DFT results

Zn3Cd2MgO6 [Cm], +2.4% biaxial strain in the (100) plane
functional: r2SCAN meta-GGA
directionally averaged hole effective mass (harmonic mean): 0.708 m0
energy relative to the unstrained structure: 6.501 meV per atom
mean biaxial stress (tension positive): 3.379 GPa

natisite-type TiLi2SiO5, +0.75% biaxial strain in the (001) plane
functional: HSEsol
calculated bandgap: 5.12 eV

CrS2 [I-42d]
functional: DFT-LDA
remark: doubtful: it includes the strain energy of another functional's geometry
E_f: -0.36 eV per atom

VTiO4 [Pmn21]
functional: vdW-DF
density of states N(E) averaged over approximately EF ± 0.4 eV: 0.346 states/eV per atom
spin polarization near the Fermi level: 97.66 %
maximum spin magnetic moment on a single atom: 1.022 Bohr magnetons

ordered Ge0.625Si0.375 [Cm], -4.5% biaxial strain in the (001) plane
functional: PET-OMAD-S (machine-learned potential)
volume per atom: 20.3 Å³/atom

hexagonal YSi2, +1% biaxial strain in the (0001) plane
functional: DFT (PBEsol)
density of states N(E) averaged over approximately EF ± 0.2 eV: 0.611 states/eV per atom
energy relative to the unstrained structure: 2.145 meV per atom
mean biaxial stress (tension positive): 2.012 GPa

ordered Zr0.5Ti0.5N [P-6m2], -0.75% biaxial strain in the (0001) plane
functional: r2SCAN meta-GGA
remark: doubtful
mean carrier speed at the Fermi energy: 4.231 10⁵ m/s

TiLaNO2 [Pmma]
functional: MACE-MPA-0 (machine-learned potential)
volume per atom: 12.5 Å³/atom

SnPbMg2Li4 [R-3m], -1.5% uniaxial strain along [0001]
functional: r2SCAN meta-GGA
density of states N(E) averaged over approximately EF ± 0.2 eV: 0.200 states/eV per atom
energy relative to the unstrained structure: 1.454 meV per atom
uniaxial stress σ (positive in tension): -1.602 GPa

NiFe3B2 [Fmm2], -3% uniaxial strain along [001]
functional: DFT (PBEsol)
remark: doubtful
energy relative to the unstrained structure: 8.510 meV per atom

NiPdGeSi [Pm], -1% biaxial strain in the (100) plane
functional: DFT (PBEsol)
density of states N(E) averaged over approximately EF ± 0.2 eV: 0.256 states/eV per atom
energy relative to the unstrained structure: 2.216 meV per atom
mean biaxial stress (tension positive): -2.332 GPa

BaSrTi2O6 [P4/mmm]
functional: DFT-LDA
volume per atom: 11.9 Å³/atom